{"compound": "clean m-HfO2(001)", "system": "surface Hf atom (bonded to 6 O; 0.8 Å below the adsorbate-free surface's top heavy atom) beside intact adsorbed AlMe2(OiPr), coverage = 0.95/nm2", "method": "HSE06 ΔSCF on r2SCAN+rVV10 geometries", "remark": "its lab check passed, but had no case like this; the surface is metastable, as it has a lower form; its calibration, in a metal, may not carry over; at best metastable, as a reacted form is lower; a bond of the surface opens; less sure for a transition metal in a compound", "Hf 4f7/2 binding energy (referenced to the vacuum level of the adsorbate-free surface, calibrated to one measured line) [eV]": 22.09}